Dy3Se2 (R-3m)
functional: r2SCAN+rVV10
width of the photon-energy range with indefinite permittivity: 0.00 eV
metric chroma (C*): 19
CIELAB L*: 74
red–green coordinate a*: 3
b* (yellowness/blueness): 19
minimum plasma frequency over polarization directions: 2.78 eV

cubic Be1 Se4 Zn3 (#215)
functional: G₀W₀@r2SCAN (with r2SCAN's spin-orbit coupling added)
calculated minimum direct band gap (G0W0+SOC): 3.27 eV
calculated difference between the direct and fundamental band gaps (G0W0+SOC): 0.00 eV

hexagonal As1 O4 Tl3 (#173)
functional: hybrid DFT (HSE06)
calculated lowest direct bandgap: 3.48 eV

CaLaMnNbO6 (Pc)
functional: r2SCAN+U
thermal-conductivity-weighted median phonon mean free path Λ50 at 300 K (Boltzmann transport, r2SCAN with Hubbard U): 27.2 nm
four-phonon contribution to the total scattering rate of heat-carrying phonons at 300 K (BTE, r2SCAN+U): 10.2 %

Sr2SbH (P4/nmm), (110) surface
functional: r2SCAN+rVV10
specific surface energy: 0.7 J m-2

Hf2PbC MAX phase
functional: DFT (r2SCAN)
clean-limit coherence length (r2SCAN): 2011 nm
London magnetic penetration depth of the defect-free crystal from r2SCAN: 44 nm
twice the first moment of the Eliashberg function α²F(ω) in r2SCAN: 320 meV²
α²F-weighted log-average phonon energy from r2SCAN: 15.4 meV

Hf2AlC MAX phase (P63/mmc)
functional: the Boltzmann equation for a metal (r2SCAN, scaled by Ziman's formula, with PBEsol's spin-orbit correction)
electron-phonon resistivity at 77 K in the Ziman approximation: 2.24 μΩ·cm

monoclinic As2 S2 Se1 (#14)
functional: r2SCAN+rVV10
G: 15 GPa
Young modulus: 37 GPa

thortveitite-type Cu2As2O7
functional: r2SCAN+U
bulk modulus K: 92 GPa

cubic Co1 Cu2 O4 (#227)
functional: r2SCAN+U
remark: without scattering by electrons or spins
r2SCAN+U phonon thermal conductivity in the a direction at 300 K from Boltzmann transport theory: 40.13 W/m·K
lattice thermal conductivity along the b axis at 300 K (BTE, r2SCAN+U): 40.13 W/m·K
κph ∥ c (300 K, BTE, r2SCAN with Hubbard U): 40.13 W/m·K
r2SCAN+U Boltzmann-transport lattice thermal conductivity κl along the highest-κ direction at 300 K: 40.13 W/m·K
directionally averaged isotopically pure lattice thermal conductivity κ_lat at 300 K from the Boltzmann transport equation with r²SCAN+U: 40.56 W/m·K

hexagonal C3 Si1 Zr4 (#194), compare: mixture
functional: LDA against the same mixture relaxed again
ΔE_LDA vs. competing-phase mixture: 44 meV/atom

tetragonal Cu1 In3 P2 Te2 (#115)
functional: r2SCAN+rVV10
volume per atom: 28 A^3/atom

monoclinic K1 P2 Sb1 Se6 (#4)
functional: r2SCAN+rVV10
total magnetic moment per atom: 0.0 μ_B/atom

orthorhombic Ge1 Rh1 Tm1 (#62)
functional: DFT (r2SCAN)
density ρ: 10.58 g/cm3
energy above the convex hull of competing phases: -33 meV/atom
total DOS at the Fermi energy: 0.36 per eV per atom

antiperovskite Ti3InC (2 1 1) surface
functional: DFT (r2SCAN)
specific surface energy: 2.5 J m-2

orthorhombic F4 Li2 Ni1 (#74)
functional: r2SCAN+U
site magnetic moment (max.): 1.74 μB
net magnetization: 0.00 T
energy change from FM to the most stable non-FM ordering: -1 meV per magnetic atom

orthorhombic Au8 Ge1 S6 (#33)
functional: HSE06, on the structure from r2SCAN
electronic contribution to the relative permittivity at the HSE06 level: 7.92

NaCuO (I4/mmm), temperature: 300, carriers: holes, doping: 19
functional: DFT (r2SCAN)
longitudinal elastic stiffness given to AMSET: 85 GPa

monoclinic Bi2 Pd3 Te2 (#12)
functional: r2SCAN+rVV10
volume per atom: 24 A^3/atom

rhombohedral Hf1 La1 N2 (#166)
functional: G₀W₀@r2SCAN
G0W0 quasiparticle lifetime of electrons 2 eV above the Fermi level: 6.6 fs
G₀W₀ IMFP for 2 eV electrons: 3.5 nm
G₀W₀ IMFP for 5 eV electrons: 1.0 nm
hot-hole lifetime at 2 eV (G0W0): 20.1 fs
G0W0 hole inelastic mean free path at 2 eV: 6.8 nm

monoclinic Ag2 Ga1 In1 O4 (#12)
functional: QSGW with the vertex
QP energy gap at the vertex-corrected QSGW level: 2.51 eV
vertex-corrected QSGW direct band gap: 2.90 eV

Mg3P2 (Ia-3)
functional: r2SCAN+rVV10
density ρ: 2.08 g/cm3
energy above the convex hull of competing phases: -207 meV/atom
cohesive energy (E_coh): 3.32 eV atom⁻¹
lab value: density 2.055 g/cm³

ilmenite-type CuVO3 (#148)
functional: DFT (r2SCAN)
bulk modulus K: 168 GPa

SrZn2O3 (Immm)
functional: hybrid DFT (HSE06)
calculated E_gap: 3.0 eV

orthorhombic Gd2 O5 Ti1 (#62), temperature: 300
functional: hybrid DFT (HSE06)
τ_4ph⁻¹/τ_tot⁻¹ for heat-carrying phonons at T = 300 K (HSE06, Boltzmann equation): 3.5 %
mean free path above which phonons carry half of the heat at 300 K (Boltzmann transport, HSE06): 67.6 nm

monoclinic Co1 Li3 Ni4 O8 (#12)
functional: DFT (r2SCAN)
density ρ: 5.44 g/cm3
energy above the convex hull of competing phases: 9 meV/atom
cohesive energy (E_coh): 4.68 eV atom⁻¹
total DOS at the Fermi energy: 0.11 per eV per atom

orthorhombic Cd4 S1 Te3 (#25)
functional: AMSET without the carriers' screening of phonons (r2SCAN's bands fitted to HSE06's, with spin-orbit coupling)
AMSET electron drift mobility at T = 600 K: 177 cm² V⁻¹ s⁻¹
maximum n-type power factor at 600 K (AMSET): 3.9 μW/(cm K²)
Seebeck coefficient calculated with AMSET at 600 K and an electron concentration of 10¹⁹ cm⁻³: -140 uV/K
peak dimensionless figure of merit for electron carriers at 600 K with an assumed phonon thermal conductivity κph: 0.20
electron mobility μe at 600 K along the second-highest-mobility axis (AMSET): 176 cm² V⁻¹ s⁻¹
intrinsic electron–polar-phonon scattering rate at 600 K: 71.4 per ps

orthorhombic B1 Cl1 F4 Pb1 (#31)
functional: r2SCAN+rVV10
bulk modulus K: 51 GPa

Ba4Fe2Se4I5 (I4/m)
functional: DFT (r2SCAN)
G: 13 GPa
Young modulus: 34 GPa

W3MoS8 (P-6m2)
functional: rev-vdW-DF2
ΔEf: -0.9 eV atom⁻¹

orthorhombic Tb2 Te3 (#70)
functional: DFT (r2SCAN)
remark: 4f moments left out
total magnetic moment per atom: 0.0 μ_B/atom

monoclinic Nd5 O12 V2 (#12)
functional: DFT (r2SCAN)
volume per atom: 14 A^3/atom